Calculated properties

Compound  Space group  System  Theory  Remark  Result
F diffusion along the fcc Cu Σ3[1-10](111) STGB  -  -  r²SCAN  this method missed its lab check  vacancy-mediated migration barrier of substitutional F on Cu sites along [1-10], as an F–vacancy pair 0.96 eV; vacancy-mediated migration barrier of substitutional F on Cu sites along [11-2], as an F–vacancy pair 0.96 eV; Em of interstitial F along [1-10] 0.26 eV; Em of interstitial F along [11-2] 0.26 eV
(111) surface of TiN with a full NH overlayer where the next nitrogen layer would lie  -  N atom (in C6H18N3Ti; bonded to 2 H and Ti) of the adsorbed product of the step N-Ti(NEtMe)3* + NH3 → N-Ti(NH2)(NEtMe)2* + HNEtMe (earlier: Ti(NEtMe)4 binds at N-H and loses NEtMe as HNEtMe), coverage 1.08 per nm²  r2SCAN ΔSCF on r2SCAN+rVV10 geometries  its lab check passed, but had no case like this; an idealized termination; the product may have lower forms  initial-state N 1s chemical shift referenced to the substrate signal -1.09 eV
wurtzite GaN  P63mc, No. 186  (Zn_Ga–B_Ga) defect complex, charge 0, spin 1/2, about C1 symmetry, nucleus: Ga with 4 N at 1.89 to 1.95 Å, 1.94 Å from the atom with the most spin  DD-PBE0 on HSE06 geometries  -  nuclear quadrupole coupling constant (NQCC) of gallium-69 -19.1 MHz; N↑ − N↓ in the atom's Voronoi cell -0.004 electrons
Ga-Zn-O in the amorphous phase (Ga:Zn at. ratio 1:1)  -  Ga atom (bonded to 4 O; 3.53 Å from the defect) at an O vacancy holding one H (charge +1; as H on metal; the missing O was bonded to 2 Ga and 1 Zn; nearest metals Ga at 1.8 Å, Zn at 2.0 Å, Ga at 2.8 Å, Ga at 3.5 Å and Ga at 3.6 Å)  HSE06 on r2SCAN geometries  such values missed their lab check; a learned potential made the glass; the sign means little, as η is near 1  ⁷¹Ga quadrupolar coupling constant C_Q -28.7 MHz
SiF3N(CH3)2* → N(CH3)2* + SiF3* on Si-terminated Mo5Si3(110)  -  -  optB88-vdW//rev-vdW-DF2  not checked against measurements  ΔE_rxn (species adsorbed separately) -1.02 eV
Ag/Ta(110), single adatom at a close-packed step  -  -  RPBE  the same calculation in r2SCAN+rVV10 missed its lab check on barriers  upper-terrace surface diffusion activation energy, hop mechanism 0.246 eV; diffusion barrier for hopping along the lower step edge 0.235 eV; E_hop for descent over the step (from the upper edge) 0.364 eV; ΔEES for the hopping mechanism, ETS(descent) − ETS(terrace) 0.284 eV
β-Ga2O3  -  vanadium substituting for Ga, on the Ga site with 4 O neighbours at a mean 1.84 Å, net spin 0 μB at charge +2 and 1 μB at charge +1, in a metastable form at charge +1  HISS  such values missed their lab check  Franck–Condon shift dFC in charge state +2, from the geometry of charge state +1 1.41 eV; Huang-Rhys parameter for charge state +2, from the relaxed geometry of charge state +1 27; effective phonon energy ħΩ in charge state +2, along the +2/+1 configuration coordinate 47 meV; Franck–Condon shift dFC in charge state +1, from the geometry of charge state +2 1.47 eV; Huang-Rhys parameter for charge state +1, from the relaxed geometry of charge state +2 28; effective phonon energy ħΩ in charge state +1, along the +2/+1 configuration coordinate 48 meV
Hf0.25Zr0.75O2:Al (Pca2₁, 6.25% cation-site substitution, 1.56% of O sites vacant for charge balance)  -  stress-free, one quasi-random Zr23Hf7Al2O63 cell  PBEsol  not checked against measurements  calculated bandgap (counting any defect levels) 3.6 eV
Ca:HfO2 in the antipolar Pbca phase, 6.25 cation% Ca, with compensating V_O on 3.12% of O sites  -  clamped to the polar phase's (111) plane at -2% biaxial strain, in its own lowest orientation, one quasi-random Hf30Ca2O62 cell  LDA  not checked against measurements  energy referenced to the polar Pca21 film -24.0 meV per formula unit
Cl diffusion along the Σ11 (113)[1-10] symmetric tilt grain boundary in fcc Ag  -  -  r²SCAN  this method missed its lab check  E(substitutional Cl) − E(most stable Cl state there) 0.00 eV; excess energy of the Cl_Ag–V_Ag defect complex over the most favorable Cl state there 0.29 eV; relative energy of the Cl interstitial or interstitialcy, referenced to the most stable Cl state there 1.29 eV
OH-terminated amorphous HfO2 (6.7 OH nm⁻²)  -  Si atom (bonded to 4 I, and to 2 O of the surface) of intact adsorbed SiI4, coverage 0.84 per nm²  HSE06 ΔSCF on r2SCAN+rVV10 geometries  not checked against measurements; one small patch, and a learned potential made the glass; at best metastable, as a reacted form is lower  ΔEB(Si 2p3/2) relative to Si bound to 4 I in SiI4(g) -1.70 eV
cubic ZnS  -  (H_i–H_i) defect complex, charge 0, D2d symmetry, local vibrational mode: the highest of 4, mainly a stretch of H-H  HSE06 at r2SCAN's lattice  -  harmonic wavenumber for a supercell of 64 lattice sites with single-k-point sampling 4287 cm-1
SiO2(101) (α-cristobalite, 4.9 single silanols/nm²)  -  band of the rock of CH3 bonded to C (mixed with the C-C stretch of CH3 bonded to C; the 3rd highest in wavenumber of 5 such; 4 modes per cell) at the reacting site after the step O-SiMe3* + [AlMe2(OiPr)]2 → O-Al2Me3(OiPr)2* + SiMe4 (earlier: SiMe3(NMe2) binds at O-H and loses NMe2 as HNMe2), 1.6 nm² cell  r2SCAN+rVV10  the product may have lower forms  share of the assigned vibration in the band 72 %
clean Ni(111) single-crystal surface  -  ordered monolayer of the amine C10H6F17N (R-NH2 → RNH2*, R = 1H,1H,2H,2H-perfluorodecyl)  rev-vdW-DF2  not checked against measurements; a small difference, which magnifies errors  differential reaction energy per molecule from 2.40 to 2.75 molecules/nm² (negative = favorable) -1.1 eV; differential reaction energy per molecule from 2.75 to 3.21 molecules/nm² (negative = favorable) -1.3 eV
amorphous Al2O3 on bixbyite In2O3(001)  -  Al atom (bonded to 4 O at 1.75 to 1.84 Å; 1.9 Å from the defect's centre; 0.9 Å into the amorphous Al2O3 from the interface) at an O vacancy (charge 0; 0.1 Å into the amorphous Al2O3 from the interface) in a stack  PBEsol ΔSCF on HSE06 geometries  atoms' shifts narrowly missed their lab check; one small model of the interface; includes a wider rearrangement of the stack; the frozen core made Al's shifts 12% off in test molecules  aluminum 2p binding energy minus its average over the interior of the amorphous Al2O3 lacking the defect -0.17 eV; initial-state Al 2p CLS vs. the mean line of the defect-free a-Al2O3 interior 0.04 eV; screening contribution to the Al 2p binding-energy shift with respect to the average inside the a-Al2O3 without the defect -0.21 eV
zinc-blende GaP  F-43m, No. 216  (Si_Ga–O_P) defect complex, charge +1, spin 1/2, about Cs symmetry, nucleus: Ga with 4 P at 2.36 to 2.37 Å, 3.78 Å from the atom with the most spin, mean of 2 alike  HSE06  this charge is never the stable one; the isotropic part lacks core polarization  A_iso(⁶⁹Ga) 72.9 MHz; dipolar hyperfine coupling T(⁶⁹Ga) (A∥ = A_iso + 2T) 3.66 MHz
fluorine-terminated m-ZrO2(-111) with a F surface density of 18.0 nm⁻²  -  reaction Zr* + F* + C2H6(g) → Zr(C2H5)* + HF(g) at a top Zr atom (originally bonded to 6 F; already out on the surface, 6.4 Å from its lattice site), in a rebuilt form of the surface, 1.33 nm² cell  ωB97M-V//r2SCAN+rVV10  not checked against measurements; includes a rearrangement of the surface; the surface has many rebuilt forms, and lower ones may exist; the surface is metastable, as it has a lower form  ΔE of ligand uptake 2.26 eV
H interstitial near the o-Hf0.5Zr0.5O2(100)/a-Al2O3 interface  -  1.4 Å into the orthorhombic Hf0.5Zr0.5O2 from interface 1, bonded to 1 O + 1 Zr at charge +1, bonded to 2 Hf + 1 Zr at charge -2  r²SCAN  one site in one model; a metastable level in HSE06; the H stays a proton, with its electrons on the stack's own atoms; the same calculation in HSE06 missed its lab check  CTL (0/-1) relative to the o-Hf0.5Zr0.5O2 VBM 1.88 eV
amorphous SiOₓ with x = 1.75 (modelled as Si40O70)  -  reaction Si-O + H2 → Si-H + H-O of one molecule with one Si-O bond, mean over 3 typical bonds  PBE0-D3(BJ) on r2SCAN+rVV10 geometries  the same calculation in r2SCAN+rVV10 missed its lab check on reaction energies; the glass is a bond-switching model  E(product) − E(empty glass) − E(free molecule) 1.63 eV
Pb2ZrTiO6  R3m, No. 160  point defect Ag_Ti  r²SCAN  -  Ag–O nearest-neighbour bond length for charge 0 2.01 Å; off-center distance of the Ag dopant, charge state 0 0.12 Å; Ag–O nearest-neighbour bond length for charge -2 2.12 Å; off-center distance of the Ag dopant, charge state -2 0.04 Å; Ag–O nearest-neighbour bond length for charge -3 2.08 Å; off-center distance of the Ag dopant, charge state -3 0.77 Å
zinc-blende AlP  F-43m  interstitial O, neutral  r2SCAN + T-matrix  not checked against measurements; rough, as an atom is too loosely held to be harmonic; its structure depends on the supercell's size  lowest frequency of resonant phonon scattering, identified from phase shifts, sharp or broad 0.47 THz
the aqueous cleavage of the Mo-O bond of MoO2(OH)-OMoO2OH (a cluster model of MoO3) by oxalic acid  -  3 further explicit waters, etchant at 1 mol/L, a path on which the metal first binds the new group  LC-ωPBE-D3(BJ)/SMD//B3LYP-D4  this method missed its lab check; the change with temperature is unreliable; rough, as its top isn't a saddle; the metal has fewer neighbors than in many solids, so may react far more easily than its film; the metal may hold too few waters; ωB97M-V's barriers on metals are below measured ones; forms with a further bridge, which can be much lower, were left out  log10 of the pseudo-first-order Eyring rate constant per bond in s⁻¹ at 80 °C and 1 mol/L etchant 7.2
gas-phase ligand-exchange reaction ScBr3 + SiCl4 → ScBr2Cl + SiBrCl3  -  -  transition-state theory with Eckart tunneling on ωB97M-V//ωB97X-D3(BJ)  not checked against measurements  log10(k∞/cm³ molecule⁻¹ s⁻¹) at 100 °C -21.2; log10(k∞/cm³ molecule⁻¹ s⁻¹) at 200 °C -19.9; log10(k∞/cm³ molecule⁻¹ s⁻¹) at 300 °C -19.0; log10(k∞/cm³ molecule⁻¹ s⁻¹) at 400 °C -18.3
wurtzite AlN  P63mc, No. 186  point defect Ta_Al, charge +1, 1 unpaired electron, no free-carrier scattering, 1e20 defects/cm³, averaged over directions  HSE06 (partly with r2SCAN force constants) + T-matrix and Boltzmann transport  the same calculation in r2SCAN missed its lab check on dopants that give free carriers; the defect's scattering is probably a little low; leaves out scattering by the defect's spin or reorientation; from a small supercell, whose images affect the defect strongly; the force constants are rough  kL (T = 200 K) 123 W m⁻¹ K⁻¹; kL (T = 400 K) 85.6 W m⁻¹ K⁻¹; kL (T = 600 K) 64.8 W m⁻¹ K⁻¹
free-standing TiO2 in the rutile structure (P42/mnm, (110) slab, thickness = 6 cation layers)  -  2×1 cell, bare, doped with 1 N for O and 1 F for O per 38 Å² cell, dopants in the second cation layer  r2SCAN on r2SCAN+rVV10 geometries  the same calculation in r2SCAN+rVV10 missed its lab check  segregation energy relative to the middle of the film (negative if favorable) 0.052 eV per N
co-substituted orthorhombic HfO2 (space group Pbcn, No. 60) with cation-site occupancies of 12.5% Al and 6.25% Si and 3.12% of the O sublattice unoccupied to balance the charge  -  stress-free, one quasi-random Hf26Al4Si2O62 cell  r²SCAN  not checked against measurements  shortest lattice parameter of the pseudocubic cell 4.865 Å; middle pseudocubic lattice parameter 5.109 Å; longest pseudocubic lattice constant 5.592 Å
an N vacancy with added O near the interface of Si3N4 on the polar faces of Al0.25Ga0.75N  -  1.4 Å into the Al0.25Ga0.75N from interface 1, the metal face, (0001), of Al0.25Ga0.75N against Si3N4  r²SCAN  one site in one model; not checked against measurements  detachment energy of oxygen as a free atom, with the charge state staying at +1 8.11 eV; binding energy relative to an isolated O atom (positive if bound) with the Fermi level at the valence band maximum of Al0.25Ga0.75N 7.93 eV; binding energy with respect to free atomic oxygen for a mid-gap Fermi level in Al0.25Ga0.75N (positive means favourable) 8.11 eV; oxygen binding energy referenced to the isolated atom in the n-type limit (Fermi energy at the CBM of Al0.25Ga0.75N, positive if favorable) 7.81 eV
m-ZrO2  -  (Ge_Zr–C_O) defect complex, charge +1, spin 1/2, on the O site with 4 Zr at a mean 2.21 Å, about C1 symmetry, nucleus: Ge with 3 O at 1.78 to 1.81 Å and 1 C at 1.90 Å, part of the defect, 1.9 Å from the atom with the most spin  HSE06  this charge is never the stable one; the isotropic part lacks core polarization  smallest-magnitude principal value of the ⁷³Ge hyperfine tensor 26.3 MHz; ⁷³Ge principal hyperfine coupling constant of intermediate magnitude 29.7 MHz; principal component of A(⁷³Ge) with the largest absolute value 31.1 MHz
W  Pm-3n, No. 223  interstitial C diffusion, under 1 bar each of CH4 and H2, as if the solution stayed dilute and no compound formed  r2SCAN+rVV10 + harmonic transition-state theory on rescaled r2SCAN geometries and vibrations  the same calculation in r2SCAN missed its lab check on diffusivities  log10 permeability in atoms/(m·s) at 100 °C -20.4; log10 permeability in atoms/(m·s) at 400 °C 1.1; log10 permeability in atoms/(m·s) at 800 °C 11.4
reaction 5 Ti(C6H6)2(g) + 3 SiH3CH3(g) → Ti5Si3(s) + 10 C6H6(g) + 3/2 C2H4(g) + 6 H2(g)  -  -  RPBE//rev-vdW-DF2  this method missed its lab check, putting depositions too far uphill  reaction energy (electronic) -5.61 eV; reaction free energy at 200 °C with each gas at 1 bar -11.50 eV; reaction free energy at 300 °C with each gas at 1 bar -12.65 eV; reaction free energy at 400 °C with each gas at 1 bar -13.80 eV
polar orthorhombic (Pca21) Hf0.5Zr0.5O2 with Zn on 3.12% of the cation sites and compensating vacancies on 1.56% of the O sites  -  (111) film at +2% biaxial strain, one quasi-random Zr16Hf15ZnO63 cell  r2SCAN+rVV10  not checked against measurements  lattice parameter a 5.297 Å; b-axis length 5.082 Å; c-axis lattice parameter 5.104 Å
In-Ga-O in the amorphous phase (In:Ga at. ratio 1:5)  -  O atom (bonded to 3 Ga; 2.93 Å from the defect) at an O vacancy holding two H (charge +2; as one H on metal and a hydroxyl; the missing O was bonded to 1 In and 2 Ga; nearest metals Ga at 1.8 Å, Ga at 1.9 Å, In at 2.5 Å, Ga at 3.2 Å and Ga at 3.6 Å)  r²SCAN  not checked against measurements; a learned potential made the glass; without the cell's charged background, about 0.2 eV higher per unit of positive charge; with the core hole its sign may differ  O 1s binding energy shift in the initial-state approximation, relative to the O mean in the pristine film 0.77 eV; initial-state O 1s core-level binding energy shift relative to the same atom in the defect-free structure 0.49 eV